DFT results

* clean Ru(0001) surface, surface Ru atom (bonded to 9 Ru, and to Ga of the adsorbate; level with the adsorbate-free surface's top heavy atom; one of 3 alike) beside the adsorbed product of the step GaMe3 → GaMe2* + Me*, at a coverage of 0.99/nm²: r2SCAN on r2SCAN+rVV10 geometries (remark: the product may have lower forms) ground-state Bader charge of Ru -0.10 e, atoms-in-molecules (AIM) charge on Ru with the core vacancy present and its charge counted -0.36 e, CLS_max − CLS_min for Ru 3d5/2 over like atoms (initial state) 0.06 eV
* bare RuAl (110) substrate, surface Ru atom (bonded to H, 6 Al and 4 Ru, and to Si of the adsorbate; 0.1 Å above the adsorbate-free surface's top heavy atom; one of 2 alike) beside reacted trisilylamine (split into H4NSi3 (on Al and Ru) and 5 × H (on Ru)), at a coverage of 1.00/nm²: r2SCAN on r2SCAN+rVV10 geometries (remark: other products may be lower) ground-state Bader charge of Ru -1.96 e, atoms-in-molecules (AIM) charge on Ru with the core vacancy present and its charge counted -1.84 e, CLS_max − CLS_min for Ru 3d5/2 over like atoms (initial state) 0.11 eV